Computed values

Within PET-OMat-S (machine-learned potential), VW2MoSi8 [#65] is found to have an E_f of -0.40 eV/atom. half-Heusler NbFeBi [F-43m] was studied in r²SCAN, where its E_f equals 0.16 eV/atom. Within PET-OMAD-S (machine-learned potential), ordered AgCl0.5Br0.5 [#123] is found to have an E_f of -0.23 eV/atom. ScInP2 [#123] was studied in PBEsol, where its E_f equals -0.68 eV/atom.